First-principles data

Q: What does transition-state theory on ωB97M-V//r2SCAN+rVV10 give for (cyclopentadienyl)indium adsorbed on a full inhibitor layer of (dimethylamino)trimethylsilane (bound by SiMe3(NMe2) + H* → SiC3H9* + C2H7N; 2.8 per nm²) on amorphous SiO2 with 4.1 OH per nm² (1.45 nm² cell) (remark: not checked against measurements; one patch of a glass that a learned potential made; the slab has a lower form; with estimated vibrations)?
A: The Arrhenius desorption activation energy of the intact molecule at 250 °C is 0.41 eV, the log10(k_des/s⁻¹) for molecular desorption at 150 °C is 11.2, the log10(k_des/s⁻¹) for molecular desorption at 250 °C is 12.2 and the log10(k_des/s⁻¹) for molecular desorption at 350 °C is 12.8.

Q: What does transition-state theory on optB88-vdW//r2SCAN+rVV10 give for MoCl5 adsorbed on a full inhibitor layer of 1,2-ethanedithiol (bound by ethanedithiol → C2H4* + 2 S* + H2; 2.0 per nm²) on bare W(110) surface (1.48 nm² cell) (remark: not checked against measurements; with estimated vibrations)?
A: The Arrhenius desorption activation energy of the intact molecule at 400 °C is 1.23 eV, the log10(k_des/s⁻¹) for molecular desorption at 250 °C is 6.8, the log10(k_des/s⁻¹) for molecular desorption at 400 °C is 9.5 and the log10(k_des/s⁻¹) for molecular desorption at 550 °C is 11.1.